DFT results

With MS-B86bl, we obtain for a neutral N interstitial defect in SrMg3Ag2 (P6/mmm, hexagonal) (36-atom cell) a density of states within about 0.4 eV of the Fermi level of 0.463 states/eV per atom.

With LDA, we obtain for a neutral Cs monovacancy (next to 4 As, 4 Ca, 4 Cs and 2 P) in Cs2Ca2PAs (P4mm, tetragonal) (48-atom cell) a computed widest gap near the Fermi level of 1.421 eV and a computed gap between filled and empty levels of 0.000 eV.

With r²SCAN, we obtain for the (11-20) surface plane of ordered Ba0.5Ca0.5S (P6_3/mmc, hexagonal) (10.4 Å film) a surface energy of 0.73 J/m2.

With MACE-MPA-0 (machine-learned potential), we obtain for WPtNi2 (I-4m2, tetragonal) a bulk modulus of 274 GPa.

Calculations on a (100) film of YCo2BGe (about 7 Å thick (on the ordered crystal's own axes)) with optPBE-vdW yield a work function of 3.99 eV.

With WC, we obtain for C14 Be2W (P6_3/mmc, hexagonal) a density of states within about 0.4 eV of the Fermi level of 0.246 states/eV per atom.

Calculations on a substitutional Pd impurity at the Ni site (12-fold site) in MgNi3 (P-4m2, tetragonal) (5.56% Pd) with HISS yield a density of states within about 0.4 eV of the Fermi level of 0.525 states/eV per atom.

With PBEsol, we obtain for a substitutional I impurity at the Se site in a sheet of InGaSeTe (1 in 9) (remark: doubtful) a net spin moment of the cell of 0.335 μB and a largest spin moment on one atom of 0.012 μB.

Calculations on Ir2MgAl (P4/mmm, tetragonal) with PBEsol yield an elastic constant C33 of 342.9 GPa, an elastic constant C44 of 130.6 GPa, a Poisson's ratio (Hill average) of 0.259, a longitudinal speed of sound in a polycrystal of 5.282 km/s, a transverse speed of sound in a polycrystal of 3.014 km/s and an elastic Debye temperature of 415.1 K.

Calculations on O substituting for N (site 6 of 6) in Sc2In3GaN6 (Cm) (1 in 24) with mBEEF (remark: doubtful: it includes the strain energy of another functional's geometry) yield a substitution energy of -2.22 eV.

With v2-sregTM, we obtain for the (001) surface plane of LuNiAl2 (Cmcm, orthorhombic) (13.5 Å film) a density of states within about 0.2 eV of the Fermi level of 0.548 states/eV per atom.

With r2SCAN+D3(BJ), we obtain for a neutral S monovacancy (next to 3 Cd and 1 Mg) in Mg2Cd2S3Te (R3m, rhombohedral) (32-atom cell, from the pure elements) (remark: doubtful: it includes the strain energy of another functional's geometry) a formation energy of 3.92 eV.

With MACE-MPA-0 (machine-learned potential), we obtain for the (11-20) surface plane of CoAg2Al2 (R3m, rhombohedral) (7.0 Å film) a surface energy of 0.94 J/m2.

Calculations on a (0001) film of CoNi2 (about 12 Å thick ({111} on the underlying cubic axes), with Cu for the outermost Ni) with PBEsol+SOC yield a computed band gap of 0.00 eV.

Calculations on the (110) surface plane of Sc3Co2Pd (P4/mmm, tetragonal) (4.4 Å film) with HSE06 yield a density of states within about 0.2 eV of the Fermi level of 0.541 states/eV per atom, a spin polarisation near the Fermi level of -18.44 % and a largest spin moment on one atom of 1.669 μB.

With HSE06, we obtain for perovskite scandium chromite (remark: not the ground state) a net magnetic moment of 0.60 μB/atom.